[r2SCAN+SOC] Sc₄BiSb₂ (space group No. 122), neutral native Sc interstitial, 28-atom supercell: average DOS within approximately ±0.4 eV of the Fermi level = 0.954 states/eV per atom
[r2SCAN meta-GGA] RuTlTeO6 (space group P312), neutral O vacancy, 27-atom cell: average DOS within approximately ±0.4 eV of the Fermi level = 0.234 states/eV per atom, spin polarization ratio near the Fermi energy = -45.70 %, net spin magnetic moment per cell = 5.141 μB, maximum site-projected spin moment = 1.500 μB
[HSE12s] LaYRh₄Si₄ (space group No. 123), neutral missing Y atom, 40-atom supercell: average DOS within approximately ±0.4 eV of the Fermi level = 0.325 states/eV per atom
[r2SCAN meta-GGA] Ta₇Nb₉ (space group No. 221), neutral missing Ta atom (site 2 of 3), 32-atom supercell: average DOS within approximately ±0.4 eV of the Fermi level = 1.159 states/eV per atom
[GGA-PBEsol] La₂Rh₃Ge (space group No. 194): average DOS within approximately ±0.4 eV of the Fermi level = 0.656 states/eV per atom
[HISS] Zr₇TaAu₂C₄As₂ (space group No. 8), widely separated impurity pair: average DOS within approximately ±0.4 eV of the Fermi level = 0.391 states/eV per atom
[optB88-vdW] Ti2Rh5Si (space group Pbam), neutral Si-on-Rh antisite (next to 6 Rh, 2 Si and 4 Ti), 32-atom cell: average DOS within approximately ±0.4 eV of the Fermi level = 0.413 states/eV per atom
[HSE06 hybrid DFT] TiCu₅ (space group No. 216): average DOS within approximately ±0.4 eV of the Fermi level = 0.420 states/eV per atom
[r2SCAN+rVV10] C15 TiCo₂ (space group No. 227), substitutional Hf on the Ti site, 1 of 8 replaced: average DOS within approximately ±0.4 eV of the Fermi level = 1.299 states/eV per atom
[HSE06 hybrid DFT] Nb₂C (space group No. 164), substitutional Sr on the Nb site, 1 of 18 replaced: average DOS within approximately ±0.4 eV of the Fermi level = 0.364 states/eV per atom
[rVV10] Ru₅NiAl₆ (space group No. 123), substitutional Au on the Ru site (site 2 of 3), 1 of 20 replaced: average DOS within approximately ±0.4 eV of the Fermi level = 0.596 states/eV per atom
[GGA-PBEsol] In7Sn3 (space group P63mc), Pb substituting for In (6-fold site), 1 in 28: average DOS within approximately ±0.4 eV of the Fermi level = 0.510 states/eV per atom
[optB88-vdW] HfNi₄Al₃ (space group No. 166): average DOS within approximately ±0.4 eV of the Fermi level = 0.520 states/eV per atom
[AM05] Nb₂WSi₄Ge₂ (space group No. 5): average DOS within approximately ±0.4 eV of the Fermi level = 0.324 states/eV per atom
[WC] InGaPSb (space group No. 156): average DOS within approximately ±0.4 eV of the Fermi level = 0.199 states/eV per atom
[HISS] La₅Ag₃ (space group No. 123), substitutional Sr on the La site (next to 8 Ag and 6 La), 1 of 20 replaced: average DOS within approximately ±0.4 eV of the Fermi level = 0.971 states/eV per atom